* 4H-CSi, Si interstitial, 4H polytype, charge +1, spin 1/2, about C1 symmetry, nucleus: C with 5 Si at 1.84 to 2.05 Å, 2.02 Å from the atom with the most spin: DFT-HSE06 (remark: this charge is never the stable one; probably depends on the cell's size; sensitive to the k-mesh) carbon-13 contact hyperfine coupling 65.3 MHz, anisotropic ¹³C HFC A_aniso (A∥ = A_iso + 2A_aniso) -0.83 MHz, spin density integrated over the atom's Voronoi cell 0.016 electrons, net s-electron spin within the atom's projector augmented-wave sphere 0.008 electrons, local p-channel spin population (PAW-sphere projection) -0.002 electrons
* C in No. 227, Be–vacancy pair, charge +1, spin 1/2, about Cs symmetry, nucleus: C with 4 C at 1.52 to 1.56 Å, 3.99 Å from the atom with the most spin, mean of 4 alike: PBEsol on HSE06 geometries (remark: may not be the lowest state of this charge) carbon-13 contact hyperfine coupling 10.5 MHz, anisotropic ¹³C HFC A_aniso (A∥ = A_iso + 2A_aniso) 2.05 MHz, spin density integrated over the atom's Voronoi cell 0.017 electrons